Calculated properties

formula; symmetry; system; method; remark; result
Ag₈Se; I4/mmm; (301) surface plane; r2SCAN; on (301), next to Ag and Se; "ΔE‡_diss from H₂(g) (r²SCAN) 0.865 eV; r2SCAN TS energy for H₂ dissociation relative to the gas-phase molecule and clean surface 0.87 eV; energy of dissociatively adsorbed H₂ with adjacent fragments, using the r²SCAN functional 0.47 eV"
anti-ThCr2Si2-type La₂BiO₂; -; (103) surface plane; r2SCAN; on (103), next to Bi and La; "ΔE‡_diss from H₂(g) (r²SCAN) 0.988 eV; r2SCAN TS energy for H₂ dissociation relative to the gas-phase molecule and clean surface 0.99 eV"
CeGa2; P6/mmm; (10-11) surface; the study of a molecule's splitting in DFT (r2SCAN, on a path from the gas that only a learned potential relaxed); on (10−11); ΔE‡_diss from H₂(g) (r²SCAN) 0 eV
Cu₂InSe₃; Cc; (010) surface plane; r2SCAN; on the CuInSe2 side of (010), next to In and Se; "ΔE‡_diss from H₂(g) (r²SCAN) 0.908 eV; r2SCAN TS energy for H₂ dissociation relative to the gas-phase molecule and clean surface 0.91 eV; energy of dissociatively adsorbed H₂ with adjacent fragments, using the r²SCAN functional 0.25 eV"
Sb₂AsS₂; C2/m; (201̄) surface plane; r2SCAN; on (20−1), next to As and Sb; "ΔE‡_diss from H₂(g) (r²SCAN) 1.61 eV; energy of dissociatively adsorbed H₂ with adjacent fragments, using the r²SCAN functional 1.38 eV; r2SCAN TS energy for H₂ dissociation relative to the gas-phase molecule and clean surface 1.61 eV"
Mg2Pd5Tl; Pbam; (201) surface; the study of a molecule's splitting in DFT (r2SCAN, on a path from the gas that only a learned potential relaxed); on (201); ΔE‡_diss from H₂(g) (r²SCAN) 0 eV
MgPd₂Si; Cmcm; (130) surface plane; r2SCAN; on (130), next to Pd; "ΔE‡_diss from H₂(g) (r²SCAN) 0.42 eV; r2SCAN TS energy for H₂ dissociation relative to the gas-phase molecule and clean surface 0.42 eV"
Mn2Co21B6; Fm-3m; (111) surface; r2SCAN; on the Co side of (111), next to Co; ΔE‡_diss from H₂(g) (r²SCAN) 0.03 eV
AgZn2InPo4; I-42m; (001) surface; r2SCAN; on (001), next to Po and Zn; "ΔE‡_diss from H₂(g) (r²SCAN) 1.426 eV; energy of dissociatively adsorbed H₂ with adjacent fragments, using the r²SCAN functional 1.05 eV; r2SCAN TS energy for H₂ dissociation relative to the gas-phase molecule and clean surface 1.43 eV"